{"compound": "bare Mo(110) versus amorphous HfO2 with 6.7 OH per nm²", "system": "initial uptake of (cyclopentadienyl)indium with no inhibitor, precursor at 10 Pa", "method": "transition-state theory on optB88-vdW//r2SCAN+rVV10 (no better than guessing on published processes)", "remark": "r2SCAN+rVV10 missed its lab check on sticking probabilities; first steps on ideal surfaces, not a film's selectivity; one patch of a glass that a learned potential made; the limits are for a further step that takes 1 s or no time; this approach missed its lab check on selectivity; uptake on Mo(110) may be too high", "lower limit of log10 of the uptake rate on Mo(110) over that on HfO2 (150 °C)": 0.7, "lower limit of log10 of the uptake rate on Mo(110) over that on HfO2 (250 °C)": 1.3, "upper limit of log10 of the uptake rate on Mo(110) over that on HfO2 (150 °C)": 1.9, "upper limit of log10 of the uptake rate on Mo(110) over that on HfO2 (250 °C)": 2.3}